interstitial H in a TiN(111)/a-HfO2/TiN(111) stack with an excess of 5.2 O per nm², separation of 0.9 Å from the electrode's top atomic plane facing interface 1, areal concentration 8.6×10¹³ cm⁻²
functional: HSE
remark: one site in one model; includes a wider rearrangement of the stack; run without spin; not checked against measurements
formation energy at the electrode's Fermi level (against H2 molecules): -0.83 eV

substitutional Si_Hf in a W(110)/m-HfO2(010)/W(110) stack with 5.6 excess O atoms per nm², 2.0 Å from the electrode's outermost atomic layer at interface 1, bonded to 6 O, 9.4×10¹³ cm⁻²
functional: LAK
remark: one site in one model; includes another atom's leaving its site; includes a wider rearrangement of the stack; not checked against measurements
formation energy at the electrode's Fermi level (against Si and hcp Hf): 3.14 eV

Al-for-Ta substitution in the TaN(001)/a-HfO2/TaN(001) stack, electrode surface layer at interface 1, local coordination 5×N + 1×O, areal concentration 8.0×10¹³ cm⁻²
functional: GGA-PBEsol
remark: one site in one model; not checked against measurements
formation energy at the electrode's Fermi level (against fcc Al and bcc Ta): 0.06 eV

interstitial H in a stack of monoclinic HfO2(010) between Mo(110) electrodes with 5.6 more O per nm², m-HfO2, interface 1, distance to outer electrode plane 4.1 Å, defect density 9.4×10¹³/cm²
functional: LAK
remark: one site in one model; the defect moves or rebonds away from this site; only one void was searched; not checked against measurements
formation energy at the electrode's Fermi level (against H2 molecules): 1.02 eV

interstitial O in a stack of amorphous Al2O3 between Mo(110) electrodes with 6.2 more O per nm², 3.5 Å off the electrode's outermost plane at interface 1, located in a-Al2O3, 8.9×10¹³ per cm²
functional: LAK
remark: one site in one model; the defect moves or rebonds away from this site; only one void was searched; not checked against measurements
formation energy at the electrode's Fermi level (against O2 molecules): -4.66 eV

Ti vacancy in a stack of monoclinic ZrO2(010) between TiN(001) electrodes with 5.5 more O per nm², electrode side of interface 1, 4.3 Å from the interface, 6 N neighbours, 9.2×10¹³ /cm²
functional: LAK
remark: one site in one model; not checked against measurements
formation energy at the electrode's Fermi level (against hcp Ti): 2.64 eV

interstitial H in a stack of orthorhombic Hf0.5Zr0.5O2 between TiN(111) electrodes with 5.6 more O per nm², 8.1 Å from the electrode's outer plane at interface 1, in the orthorhombic Hf0.5Zr0.5O2, 6.3×10¹³ per cm²
functional: r²SCAN
remark: one site in one model; only one void was searched; not checked against measurements
formation energy at the electrode's Fermi level (against H2 molecules): 0.09 eV

nitrogen on oxygen's site in a stack of monoclinic HfO2(010) sandwiched between Pt(111) electrodes, mixed Hf/Pt site (2 Hf, 1 Pt), 1.3 Å from the electrode's outermost plane at interface 1, 9.4×10¹³ cm⁻²
functional: r²SCAN
remark: one site in one model; the defect moves or rebonds away from this site; not checked against measurements
formation energy at the electrode's Fermi level (against N2 molecules and O2 molecules): 2.95 eV

C vacancy in a stack of amorphous HfO2 between Ti3AlC(001) electrodes, electrode side of interface 1, 2.0 Å from the interface, 6 Ti neighbours, 7.2×10¹³ /cm²
functional: GGA-PBEsol
remark: one site in one model; not checked against measurements
formation energy at the electrode's Fermi level (against graphite): 2.57 eV

Si site occupied by Al in a stack of amorphous SiO2 between two W(110) contacts with an extra 1.8 O per nm², in a-SiO2, 9.5 Å from the outermost atomic plane of the electrode at interface 1, coordinated by 4 O, 8.8×10¹³ cm⁻²
functional: r²SCAN
remark: one site in one model; a lone defect's would differ; not checked against measurements
formation energy at the electrode's Fermi level (against fcc Al and Si): 0.12 eV

interstitial H in a stack of orthorhombic Hf0.5Zr0.5O2 between W(001) electrodes with 6.0 more O per nm², separation of 0.9 Å from the electrode's top atomic plane facing interface 2, areal concentration 7.5×10¹³ cm⁻²
functional: GGA-PBEsol
remark: one site in one model; not checked against measurements
formation energy at the electrode's Fermi level (against H2 molecules): -0.27 eV

interstitial H in a TaN(001)/a-SiO2/TaN(001) stack with an excess of 4.0 O per nm², 8.2 Å off the electrode's outermost plane at interface 1, located in a-SiO2, 8.0×10¹³ per cm²
functional: LAK
remark: one site in one model; includes a wider rearrangement of the stack; only one void was searched; not checked against measurements
formation energy at the electrode's Fermi level (against H2 molecules): -2.37 eV

Mg on Si's site in a stack of amorphous SiO2 between Ru(0001) electrodes with 1.1 more O per nm², 2.8 Å from the electrode's outer plane at interface 1, at a site bonded to 4 O, 10.5×10¹³ per cm²
functional: GGA-PBEsol
remark: one site in one model; not checked against measurements
formation energy at the electrode's Fermi level (against hcp Mg and Si): 0.70 eV

O interstitial in a stack of amorphous Ta2O5 between two TiN(001) electrodes, separation of 1.9 Å from the electrode's top atomic plane facing interface 2, areal concentration 8.6×10¹³ cm⁻²
functional: r²SCAN
remark: one site in one model; not checked against measurements
formation energy at the electrode's Fermi level (against O2 molecules): -2.91 eV